Simulation summary

Task: estimate the RPBE on rescaled r2SCAN geometries result for S in an interstitial position in tetragonal tungsten silicide WSi₂ (I4/mmm) (S absorbed from S₂ gas into its preferred site, coordinated to 6 Si and 2 W) (remark: not checked against measurements).
Answer: solution energy (without zero-point energy) 6.17 eV and solution energy (with zero-point energy from r2SCAN) 6.24 eV

Task: estimate the r2SCAN-D4/SMD//B3LYP-D4 result for the cleavage of the Si–N bond by aqueous H₂F₃⁻ in the Si(CH₂SiH₃)(OH)₂-NHSiH₃ cluster model of SiCN (with 3 extra explicit water molecules and 1 M etchant, via an associative route) (remark: this method missed its lab check; the change with temperature is unreliable; ωB97M-V's Si-N barriers are far below those from measured etch rates).
Answer: log10 of the Eyring rate per bond in s⁻¹ (80 °C, 1 mol/L of etchant) 4.2

Q: What does DFT (PBEsol) give for cubic calcium oxide CaO (Fm-3m) (stretched along [111], otherwise unconstrained) (remark: the same calculation in r2SCAN missed its lab check; in r2SCAN an instability sets in before the peak)?
A: The ideal tensile strength (first peak of the true stress) is 53.7 GPa.

Task: estimate the HISS result for a defect pair of a C dopant on an O site and H in an interstitial position in ordered Hf₀.₅Zr₀.₅O₂ (Pc) (O position, neighbour shell 2 Hf + 1 Zr averaging 2.11 Å, spin moment 1 μB at q = 0, 0 μB at q = -1, metastable at q = -1) (remark: one charge is never the lowest (negative U); this method missed its lab check).
Answer: transition level above valence band (0/-1) 3.46 eV and transition level below conduction band (0/-1) 3.04 eV

Task: estimate the ωB97M-V/SMD//B3LYP-D4 with 12 explicit outer waters result for the aqueous species Bi(C₃H₄N₂)₂(H₂O)₆³⁺ (dodecahedral, singlet, ligand bound by 2 ring N, protonated at ring N ×2; ligand, in any protonation state: pyrazole).
Answer: total intrinsic atomic orbital charge on the outer waters 0.66 e

Q: What does r2SCAN+rVV10 give for the short-circuited CoSi₂/o-Hf₀.₅Zr₀.₅O₂/CoSi₂ heterostructure (polar Pca2_1 phase, Si-terminated electrodes, all layers (001)-oriented) (8 cation planes thick, ordered alloy, fluorite-type CoSi2 strained to fit the film, abrupt single-domain model, polarization counted from cubic fluorite, with 1/2 O removed and 1/2 F added for each outermost cation at its top interface, polarized toward the top interface, planes counted from the interface that the polarization points away from) (remark: not checked against measurements; the electrode is strained by up to 5.1%)?
A: The out-of-plane polar cation-anion offset in cation plane 2 is 0.30 Å, the out-of-plane polar cation-anion offset in cation plane 3 is 0.30 Å, the out-of-plane polar cation-anion offset in cation plane 4 is 0.30 Å, the out-of-plane polar cation-anion offset in cation plane 5 is 0.31 Å, the out-of-plane polar cation-anion offset in cation plane 6 is 0.32 Å and the out-of-plane polar cation-anion offset in cation plane 7 is 0.31 Å.

Task: estimate the DFT (r2SCAN) result for a Ga atom (bonded to 4 O; 3.63 Å from the defect) at an O vacancy (charge 0; the missing O was bonded to 2 Ga and 1 Zn; nearest metals Ga at 1.4 Å, Ga at 1.7 Å, Zn at 2.3 Å, Ga at 3.1 Å and Ga at 3.1 Å) in amorphous Ga-Zn oxide (Ga:Zn = 2:1) (remark: such values missed their lab check; a learned potential made the glass).
Answer: quadrupole coupling C_Q of ⁷¹Ga -17.1 MHz and field-gradient asymmetry η 0.73

Q: What does r2SCAN+rVV10 give for the band of the antisymmetric deformation of CH3 bonded to three Mo (mixed with the umbrella of CH3 bonded to three Mo; the lower in wavenumber of 2 such; one mode per cell) at the reacting site after the step OMe* → O* + CH3* (earlier: OMe is adsorbed alone) on clean Mo(110) (cell area 1.1 nm²) (remark: not checked against measurements; the product may have lower forms)?
A: The infrared intensity (per cell, field normal to the surface) is 5.6 km/mol.

Q: What does DD-PBE0 on HSE06 geometries give for Fe on In's site in zinc-blende InP (F-43m) (charge -1, spin 2, about D2d symmetry, nucleus: In with 4 P at 2.54 to 2.57 Å, 4.12 Å from the atom with the most spin, mean of 4 alike)?
A: The net spin on the atom (in its Voronoi cell) is 0.016 electrons.

Task: estimate the HSE06 on r2SCAN geometries result for an H atom (of a hydroxyl; nearest O at 0.986 and 1.68 Å; its O has In at 2.13 Å (which has 5 O), In at 2.16 Å (6 O)) at interstitial H (charge -1; as a hydroxyl; nearest metals In at 2.4 Å, In at 2.5 Å, In at 2.7 Å, In at 2.9 Å and Ga at 3.2 Å) in amorphous In-Ga-Zn-O (In:Ga:Zn = 10:1:1) (remark: such values missed their lab check, which had only other elements; a learned potential made the glass; it may ionize in a larger cell; metals trap two of the electrons, and in HSE06 such forms are almost never as stable as charge +1; includes a lasting rearrangement of the glass).
Answer: quadrupole coupling C_Q of ²H 0.229 MHz and field-gradient asymmetry η 0.08

Task: estimate the rev-vdW-DF2 result for Ni(PF₃)₄ adsorbed on the mixed nickel/silicon-terminated (111) face of NiSi already covered with 3.9 CH₃ species per square nanometer (surface cell area 1.54 nm²) (remark: this method missed its lab check on clean surfaces).
Answer: adsorption energy (negative if bound) -0.49 eV and change in adsorption energy from the clean surface (positive if weaker) 0.04 eV

Q: What does DFT (PBEsol) give for adsorbed atomic F on the (111) surface of cubic Rh (Fm-3m) (F adsorbed mid-terrace on unreconstructed vicinal (332), coordinated to 1 terrace Rh, close-packed B-type steps (triangular microfacet), terrace width 12.3 Å, one F per 8.0 Å of step)?
A: The height above the unrelaxed terrace is 1.94 Å and the shortest F-Rh distance is 1.94 Å.

Q: What does hybrid DFT (HSE06) give for a defect pair of a B dopant on a Ga site and a Ga-on-As antisite defect in gallium arsenide GaAs (most stable configuration of each charge state)?
A: The lowest principal value of the elastic dipole (positive if it expands the crystal) (charge +1, Fermi level at the valence band top) is -7.9 eV, the middle principal value of the elastic dipole (positive if it expands the crystal) (charge +1, Fermi level at the valence band top) is -7.2 eV and the highest principal value of the elastic dipole (positive if it expands the crystal) (charge +1, Fermi level at the valence band top) is 1.2 eV.

Task: estimate the r2SCAN+rVV10 result for the reaction N-H* + N-Al(NH2)2* → (N)2Al(NH2)* + NH3 (condensation; following N-H* + AlMe3 → N-AlMe2* + CH4 and then N-AlMe2* + NH3 → N-AlMe(NH2)* + CH4 and then N-AlMe(NH2)* + NH3 → N-Al(NH2)2* + CH4; the grafted Al is bonded to one N and one NH2 of the surface) on AlN(10-10) with NH₂ and H coadsorbed on all surface Al and N sites, respectively (one per site) (0.93 nm² supercell) (remark: may be largely strain).
Answer: highest occupied level of the slab (after the step, with any gaseous product gone, relative to vacuum) -5.02 eV, lowest unoccupied level of the slab (after the step, with any gaseous product gone, relative to vacuum) -1.74 eV and change in the cell's outward dipole (after the step, with any gaseous product gone, from the surface before the step) 0.01 e Å

Task: estimate the PBEsol on r2SCAN+rVV10 geometries result for an orthorhombic (Pca2_1) Hf₀.₅Zr₀.₅O₂(001) ferroelectric capacitor with W(110) electrodes at zero bias (8 cation planes thick, ordered alloy, bcc W strained to fit the film, abrupt single-domain model, polarization counted from cubic fluorite, with Al in place of all the outermost cations and 1/2 O removed for each outermost cation at its top interface) (remark: not checked against measurements; such voltages were far off in lab checks, mostly with the wrong sign).
Answer: built-in voltage (top electron barrier minus bottom, at zero displacement field) 0.26 V

Q: What does HSE06 on r2SCAN geometries give for an O atom (bonded to 1 In, 1 Ga and 2 Zn at 1.86 to 2.37 Å) in amorphous In-Ga-Zn oxide (In:Ga:Zn = 5:1:3) (defect-free, quenched sample 6) (remark: such values missed their lab check; a learned potential made the glass)?
A: The quadrupole coupling C_Q of ¹⁷O is -3.77 MHz.